crystal & space group & case & functional & remark & result \\
\hline
O$_{2}$ on Si-terminated MnP-type RhSi(011), axes b < a < c & - & - & detailed balance with unit sticking on RPBE//rev-vdW-DF2 & the same calculation in rev-vdW-DF2 missed its lab check on binding energies & log10(k$_{d}$/s⁻¹) for desorption at 200 °C -0.8; log10(k$_{d}$/s⁻¹) for desorption at 300 °C 2.2; log10(k$_{d}$/s⁻¹) for desorption at 400 °C 4.2 \\
Sn$_{2}$Ga$_{3}$Ni$_{5}$ & Cmcm & after r2SCAN structural relaxation, unit cell with a < c < b & HSE06 & - & average carrier speed at the Fermi level 7.80 ×10⁵ m/s \\
La-substituted ZnO (P63mc, Zn-site dopant fraction 6.25%, dopant concentration 2.6×10²¹ cm⁻³) & - & periodic charge-neutral doping, pristine r2SCAN lattice constants, SOC not included & TASK on r2SCAN geometries & the same calculation in HSE06 missed its lab check & Moss–Burstein shift from rigid-band filling of the pure host to the same electron concentration 1.948 eV; Drude effective mass of the dopant-free host with as many conduction electrons, modelled with rigid bands 0.559 m_e; unscreened plasma energy of the undoped host in the rigid-band approximation at the same electron concentration 2.55 eV \\
the aqueous cleavage of the Si-Si bond of SiH(SiH3)(OH)-SiH3 (a cluster model of silicon) by HF2⁻ & - & 3 further explicit waters, etchant at 1 mol/L, an alternative to the lowest path found, associative path & PBE0-D3(BJ)/SMD//B3LYP-D4 & this method missed its lab check & Gibbs free energy barrier at 25 °C (largest rise from the reactants or any preceding minimum) 78.1 kJ mol⁻¹ \\
amorphous SiO2 with 4.1 OH per nm² & - & reaction O-[C5H15N2Si]* + MoO2Cl2 → O-MoOCl2(O[C5H15N2Si])* at a full inhibitor layer of tris(dimethylamino)(methyl)silane (bound by SiMe(NMe2)3 + H* → SiC5H15N2* + C2H7N; 1.4 per nm²), 1.45 nm² cell, gas at 10 Pa & transition-state theory on r2SCAN+rVV10 & not checked against measurements; a higher saddle may lie on the way; an unconfirmed saddle; one patch of a glass that a learned potential made; other bonds change too; the product can fall back, so it assumes a further step that takes 1 s; the slab has a lower form; with estimated vibrations & log10 of net reaction events per site per second at 250 °C, disregarding competing reactions -4.9; log10 of net reaction events per site per second at 400 °C, disregarding competing reactions -7.1; log10 of net reaction events per site per second at 550 °C, disregarding competing reactions -8.4 \\
WBr* + H* → W* + HBr* on an Si-terminated tetragonal-phase WSi$_{2}$(112) slab & - & - & r2SCAN+rVV10//rev-vdW-DF2 & this method puts whole depositions too far uphill & reaction energy with each species adsorbed separately 3.16 eV \\
amorphous InGaZnO$_{4}$ (a-InGaZnO$_{4}$) & - & O atom (bonded to 1 In, 1 Ga and 1 Zn; 2.76 Å from the defect) at an O vacancy holding two H (charge 0; as two H on metals; the missing O was bonded to 2 In and 1 Ga; nearest metals In at 2.0 Å, Ga at 2.0 Å, In at 2.9 Å, Ga at 3.6 Å and Ga at 3.9 Å) & r²SCAN & such values missed their lab check; a learned potential made the glass; includes a lasting rearrangement of the glass & C_Q(¹⁷O) 5.00 MHz; EFG asymmetry parameter η 0.67 \\
an O vacancy holding two H in amorphous In-Zn oxide (In:Zn = 1:2) & - & mean over sites & HSE06 & a learned potential made the glass; not checked against measurements; the RPA puts such levels lower in energy & charge-state transition level (2+/0) under the CBM -0.76 eV; CTL (+2/0) depth from the CBM, including any downhill hop at each charge -0.74 eV \\